First-principles data

| Crystal | Symmetry | System | Functional | Result |
|---|---|---|---|---|
| tetragonal Ga2S3 (gallium sesquisulfide) | I-42d | (105) surface plane | r2SCAN | surface energy 0.48 J m⁻² |
| Zr2O3S | P21 | - | HSE06 | computed smallest direct gap 4.31 eV; computed band gap including spin-orbit coupling 4.09 eV |